[DFT (PBEsol)] Sr₂KRbI₆ (R3, No. 146), Se incorporated on the I sublattice (site 1 of 2), 1 in 18: cell spin magnetic moment = 1 μ_B, maximum site-projected spin moment = 0.680 μ_B
[DFT-LDA] Ga₃ZnSc₃Ge₂ (P6̄2m, No. 189), (101̄0) surface plane, 17.6 Å film: computed VBM–CBM gap = 0.0 eV
[DFT (PBEsol)] Ni₃CoNb₂ (P6₃/mmc, No. 194), (101̄0) surface plane, 4.1 Å film: magnetic moment = 0.0 Bohr magnetons per atom
[DFT (PBEsol)] Cs₄AsI (R3̄m, No. 166), neutral As vacancy, 24-atom cell: DOS within ~0.4 eV of E_F = 0.636 states/eV per atom
[HSE06 hybrid DFT] V2Pt3S3Se7, sheet: computed widest gap in the density of states around E_F = 0.914 eV, computed HOMO-LUMO gap = 0.914 eV, maximum site-projected spin moment = 1.252 μ_B
[r2SCAN meta-GGA] Ga₆P₃As₂Sb (Cm, No. 8), neutral Ga vacancy (site 5 of 6), 36-atom cell: average outward displacement of the defect's nearest neighbors = -0.239 Å, greatest distance moved by any host atom = 0.735 Å
[DFT (PBEsol)] copper chromate (CuCrO₄) (C2/c, No. 15), neutral Cu vacancy, 36-atom cell: average outward displacement of the defect's nearest neighbors = 0.205 Å, greatest distance moved by any host atom = 0.308 Å
[r2SCAN meta-GGA] Cu2ZnGeTe4 (I-42m), Nb substituting for Ge, 1 in 5: unit-cell edge length a = 6.040 Å, unit cell dimension c = 11.98 Å, average distance from the dopant site to its 4 nearest neighbors = 2.683 Å, atomic volume change ΔΩ/Ω_0 = 0.332 %
[SCAN] Zn₂CdMgO₄ (I4̄2m, No. 121), neutral Mg vacancy, 32-atom cell, from the pure elements (remark: doubtful: it includes the strain energy of another functional's geometry): formation enthalpy = 8.8 eV
[r2SCAN meta-GGA] AlCo₆Ge (P4/mmm, No. 123), neutral Co vacancy (site 2 of 3), 32-atom cell: DOS within ~0.4 eV of E_F = 0.675 states/eV per atom, spin polarization near the Fermi level = -45.86 %, maximum site-projected spin moment = 2.072 μ_B
[r2SCAN+D3(BJ)-ATM] SnRh₅ (Cmmm, No. 65), neutral Rh vacancy (site 1 of 3), 36-atom cell: DOS within ~0.4 eV of E_F = 1.170 states/eV per atom
[DFT (PBEsol)] TiKF₂Cl₂ (P4/mmm, No. 123): DOS within ~0.4 eV of E_F = 0.401 states/eV per atom, spin polarization near the Fermi level = 95.25 %, maximum site-projected spin moment = 0.745 μ_B